Simulation summary

crystal & symmetry & case & method & remark & result & measured \\
\hline
Y₂Fe₃Al & #166 & Hf substitutional on Y, site fraction 1/8 & PBEsol+DMFT & - & largest screened d-shell local moment in the paramagnetic phase 1.251 Bohr magnetons; maximum short-time (τ = 0) d-shell moment 2.110 Bohr magnetons & - \\
SrMg₂PtIn(100) slab & #107 & film thickness 8.7 Å & PBEsol & - & electron work function 3.40 eV & - \\
β-Ga2Se3 & Cc & Cu substituting for Ga (site 2 of 2), 1 in 12 & GAM & - & computed largest energy gap near the Fermi level 1.233 eV; computed E_gap (HOMO-LUMO) 0.000 eV & undoped Ga2Se3 (β, Cc): band gap = 2.04 eV (77 K, indirect, electroabsorption) \\
HfPd₂Au(110) slab & #123 & film thickness 4.8 Å & HSE12s & doubtful & density of states N(E) averaged over approximately EF ± 0.2 eV 0.396 states/eV per atom & - \\